First-principles data

We ran r2SCAN on a Ga atom (bonded to 4 O; 3.76 Å from the defect) at interstitial H (charge +1; as a hydroxyl; nearest metals Zn at 2.5 Å, Ga at 2.6 Å, In at 2.6 Å, Ga at 2.8 Å and Ga at 2.8 Å) in In-Ga-Zn oxide (amorphous, 1:4:1 metal atomic ratio) (remark: not checked against measurements; a learned potential made the glass; includes a lasting rearrangement of the glass; without the cell's charged background, about 0.2 eV higher per unit of positive charge; with the core hole its sign may differ) and found that its initial-state Ga 1s core-level shift (CLS) from the mean Ga binding energy in the defect-free film is -0.05 eV and its Ga 1s binding energy shift without final-state effects, relative to the same atom in the absence of the defect is 0.00 eV.
We ran r2SCAN on a Ga atom (bonded to 5 O; 2.15 Å from the defect) at an O vacancy holding one H (charge -1; as H on metal; the missing O was bonded to 1 Ga and 3 Zn; nearest metals Zn at 1.7 Å, Zn at 1.9 Å, Ga at 2.2 Å, Zn at 2.6 Å and Ga at 3.2 Å) in Ga-Zn-O in the amorphous phase (Ga:Zn at. ratio 1:1) (remark: not checked against measurements; a learned potential made the glass; metals trap two of the electrons; without the cell's charged background, about 0.2 eV higher per unit of positive charge; with the core hole its sign may differ) and found that its initial-state Ga 1s core-level shift (CLS) from the mean Ga binding energy in the defect-free film is -0.31 eV and its Ga 1s binding energy shift without final-state effects, relative to the same atom in the absence of the defect is -0.04 eV.